Simulation summary

crystal  symmetry  system  theory  remark  result
CH3OH(ads) → CH3O(ads) + H(ads) on Mo(110) at a Cl precoverage of 5.3 nm⁻²  -  in-plane cell area 1.12 nm²  rev-vdW-DF2  this method missed its lab check on clean surfaces' barriers; the layer rearranges into a higher form than its reference, and a lower one may exist  transition-state energy relative to the adsorbed reactant 0.48 eV; activation energy of the reverse reaction from the separately adsorbed products 1.69 eV; transition-state energy relative to that on the clean surface, both referenced to the gas phase 0.41 eV
wurtzite GaN  -  substitutional Ta on the Ga site (Ta_Ga), charge +1, spin 1/2, about Cs symmetry, nucleus: Ta with 4 N at 1.98 to 2.05 Å, part of the defect and with the most spin  PBEsol on HSE06 geometries  -  net spin within the atom's Voronoi cell 0.483 electrons
solution-phase reaction SiF3(Ge(SiH3)3) + H2O2 → SiF3(OGe(SiH3)3) + H2O (solvent: water)  -  un-ionized molecules at 1 M in pure water, without explicit solvation  ωB97M-V/SMD//B3LYP-D4  checked against only a few measurements  Gibbs free energy change for the reaction at 25 °C -441.8 kJ mol⁻¹; ΔrE (electronic) -455.6 kJ mol⁻¹
a-InGaZnO4  -  O atom (bonded to 1 In, 1 Ga and 2 Zn; 3.51 Å from the defect) at interstitial H (charge +1; as a hydroxyl; nearest metals Zn at 2.6 Å, In at 2.6 Å, Ga at 2.6 Å, In at 2.7 Å and Zn at 2.8 Å)  r2SCAN meta-GGA  not checked against measurements; a learned potential made the glass; includes a lasting rearrangement of the glass; without the cell's charged background, about 0.2 eV higher per unit of positive charge; with the core hole its sign may differ  initial-state O 1s core-level binding energy shift relative to the O average in the defect-free film 0.21 eV; defect-induced initial-state shift in the O 1s binding energy of the same atom 0.05 eV
SiH3CH3* dissociation to SiH2CH3* + H* on the Co/Si termination of CoSi(100), Cp-precovered at 1.9 nm⁻²  -  in-plane cell area 1.56 nm²  harmonic transition-state theory on rev-vdW-DF2  this method missed its lab check on clean surfaces' barriers  log10 kb (s⁻¹ per site, unit coverages) at 300 °C 8.9; common logarithm of the reaction probability per surface collision from the gas phase at 300 °C, layer blocking not included 0.0
*CF2O → *CF2 + *O over Rh(100)  -  -  rev-vdW-DF2  -  r(O···C) of the scissile bond in the transition structure 2.04 Å; absolute value of the transition-state imaginary frequency, frozen slab 381 cm^-1; net Bader charge of the adsorbate at the transition state -0.76 e; ZPE correction to Ea,fwd -0.04 eV
α-Ga2O3 (R-3c) with In on 1.56% of the Ga sites (6.5×10²⁰ cm⁻³)  -  periodic array of neutral dopants, at the undoped r2SCAN lattice, no spin-orbit coupling  LAK on r2SCAN geometries  not checked against measurements  impurity scattering potential for electrons (rms matrix element times cell volume) at q = 0.59 Å⁻¹ and 1.04 eV from the conduction band edge 24 eV Å³
monoclinic HfO2  -  Lu–Lu complex (Lu_Hf–Lu_Hf), total magnetic moment 1 μB for q = -1 and 0 μB for q = -2, metastable configuration at q = -1  HSE06 + one-dimensional multiphonon theory  one charge is never the lowest (negative U); the pair isn't bound at some charges; the host also self-traps holes; from an extrapolated curve; near or past the s-wave limit, so it only shows fast capture; such values missed their lab check badly, and real capture can be far faster  hole capture cross section by direct multiphonon emission at 300 K for the defect in charge state -2 3e-12 cm²; hole capture cross section by direct multiphonon emission at 150 K for the defect in charge state -2 5.9e-12 cm²; hole capture cross section by direct multiphonon emission at 450 K for the defect in charge state -2 2e-12 cm²; hole trapping coefficient at 300 K via direct multiphonon emission, trap charge state -2 prior to capture 2e-05 cm³/s; local Arrhenius activation energy of the cross-section for capturing a hole at charge -2, near 300 K -0.03 eV
HCOOH* → COOH* + H* step on the (0001) facet of Ru precovered with 1.3 DMPD per nm²  -  1.59 nm² cell, dmpd: 2,4-dimethylpentadienyl  harmonic transition-state theory on RPBE//rev-vdW-DF2  the saddle has no imaginary mode on a rigid slab  log10(kf/s⁻¹) at 200 °C 7.0; log10(kf/s⁻¹) at 300 °C 7.9; log10(kf/s⁻¹) at 400 °C 8.5; log10 kb (s⁻¹ per site, unit coverages) at 300 °C 2.1
reactant complex of the gas-phase ligand exchange ScCp2Cl + SiH3N(CH3)2 → Sc(N(CH3)2)Cp2 + SiH3Cl  -  in the singlet electronic state  ωB97X-D3(BJ)  -  entropy with respect to the infinitely separated reactants (298 K, 1 bar) -222.1 J/(mol K); Hirshfeld charge of the first reactant fragment -0.16 e
4H-SiC(0001), with one OH on each top Si atom  -  ordered monolayer of the aminosilane C16H37NSi (O-H* + R-SiMe2(NMe2) → O-SiMe2R* + HNMe2, R = dodecyl), Γ = 3.05 molecules nm⁻², 1/cell  optB88-vdW on rev-vdW-DF2 geometries  this kind of calculation missed its lab check; on the hexagonally stacked one of this polytype's two terraces; such changes were mostly too negative; the uncoated slab has two close forms, which differ in work function; the reference surface relaxed to a lower form  work function change upon coating (vacuum level shift, no band bending) -0.41 eV
Ge(111) with a monolayer of H (one on each outermost Ge atom)  -  etch step (*Ge)3GeH + MeOH(g) → (*Ge)3Ge(OCH3) + H2(g) (MeOH replacing H), simulation cell of 1.25 nm²  r2SCAN+rVV10  its k-points omit Γ, so the gap may be too wide  position of the slab's highest filled level prior to reaction, with the vacuum level set to zero -4.69 eV; energy of the lowest unoccupied state of the initial slab, referenced to vacuum -3.20 eV; highest occupied eigenvalue of the reacted slab, referenced to the vacuum level, with no gas-phase products present -4.67 eV
a single Ni adatom at a B step (with a triangular microfacet) of Mg(0001)  -  -  DFT (PBEsol)  the same calculation in r2SCAN+rVV10 missed its lab check on metal adatoms; the adatom is metastable, as it's lower once it enters or rearranges the surface  energy change on adsorbing a free atom at the step's foot (negative if bound) -4.571 eV
TiSi (titanium silicide)  Pnma  substitutional Mo on the Ti site (Mo_Ti), rich limits from the elemental reference phases or the onset of spontaneous vacancy formation, neglecting secondary compound phases  optB86b-vdW on r2SCAN geometries  not checked against measurements  Mo impurity formation energy in the Ti-rich limit, referenced to bulk Mo 1.06 eV; Mo impurity formation energy in the Si-rich limit, referenced to bulk Mo -0.49 eV
wurtzite GaN with Be on 4.17% of the cation sites and Zr on 4.17% of the cation sites  -  stress-free, one quasi-random Ga44Be2Zr2N48 cell, single domain  r2SCAN+rVV10  not checked against measurements  piezoelectric coefficient e33 0.87 C/m²; piezoelectric coefficient e31 -0.43 C/m²; piezoelectric coefficient e15 -0.29 C/m²; e31,f -0.67 C/m²
Σ3 (111)/[1-10] STGB in RuAl crystallising in the CsCl type  -  pulled along its normal at 0 K with the lateral lattice held, 28-site bicrystal 4.2 Å across at its narrowest with boundaries 12 Å apart, 450 eV cutoff, strain counted from the clean bicrystal's length  r2SCAN meta-GGA  -  distance between the Al-Ru neighbours that the load stretches most (at the highest stress) 3.33 Å; radius of the largest void, to the nearest nucleus, at the highest stress 2.4 Å; largest lateral slip between neighbouring atoms at the highest stress 0.0 Å